Relaxed structures from a DFT study of the aqueous cleavage of the Si-O bond of Si(OH)2F-OSiH3 (a cluster model of SiO2) by HF with H3PO4; 3 further explicit waters, its parts already together

They can include metastable forms and fragments. Learned potentials proposed many of the starting structures.

The products' complex (2 F, 15 H, 10 O, 1 P and 2 Si atoms, singlet), relaxed in B3LYP-D4 in a continuum of water:
30
pbc="F F F"
O 2.212 0.975 -1.627
Si 1.183 0.417 -2.705
O 0.329 -0.835 -2.123
F 0.188 1.541 -3.252
O -1.869 1.356 -0.521
Si -3.059 0.315 -0.986
F 2.005 -0.059 -3.989
O 1.827 -0.978 1.971
P 0.322 -0.791 1.612
O -0.077 0.625 1.341
O -0.389 -1.435 2.839
O -0.03 -1.733 0.393
O 3.573 -0.713 0.127
O -2.908 -0.965 3.124
O 1.557 2.482 0.305
H 1.959 1.624 -0.864
H -0.396 -1.229 -2.637
H -4.106 1.128 -1.649
H -3.645 -0.391 0.187
H -2.568 -0.712 -1.941
H 0.13 -1.358 -0.513
H 3.769 -1.564 -0.297
H -3.338 -0.903 2.255
H -1.384 -1.232 2.938
H 3.177 -0.154 -0.579
H 2.514 -0.873 1.211
H -3.069 -0.103 3.542
H -1.206 1.056 0.152
H 2.316 2.661 0.882
H 0.982 1.847 0.805
